Simulation summary

r²SCAN+rVV10 predicts that a gain peak (mostly the antisymmetric stretch of H bonded to Ge and Si) in the infrared difference spectrum (after less before, reacting groups only, field normal to the surface, 20 cm-1 line width) of the step Ge2H6(g) → Ge2H5* + H* (at neighbouring atoms of two dimers in one row (bare Si and bare Si)) on clean, 2×1-reconstructed (001) face of silicon (slab model with a cell area of 2.4 nm²) (remark: not checked against measurements; this method's intensities are noisy on Si and Ge, and weak ones by twofold or more; the product may have lower forms) has an infrared intensity gained (per cell, as that of one line of the same height) of 210 km/mol.
r²SCAN+rVV10 predicts that a gain peak (mostly the symmetric N-H stretch of NH2 bonded to Hf) in the infrared difference spectrum (after less before, reacting groups only, field normal to the surface, 20 cm-1 line width) of the step O-HfCl3* + NH3 → O-HfCl2(NH2)* + HCl (earlier: HfCl4 binds at O-H and loses Cl as HCl) on α-cristobalite SiO2(101) with 4.9 single silanols per nm² (1.6 nm² cell) (remark: not checked against measurements; the product may have lower forms) has an infrared intensity gained (per cell, as that of one line of the same height) of 1.6 km/mol.
r²SCAN+rVV10 gives a gain peak (mostly the bend of NH bonded to two Si; the 3rd highest in wavenumber of 3 such) in the infrared difference spectrum (after less before, reacting groups only, field normal to the surface, 20 cm-1 line width) of the step N-H* + SiH2I2 → N-SiH2I* + HI on β-Si₃N₄(0001) with 6.0 NH₂/nm² and 6.0 NH/nm² (slab model with a cell area of 1.5 nm²) (remark: not checked against measurements; the product may have lower forms) an infrared intensity gained (per cell, as that of one line of the same height) of 9.6 km/mol.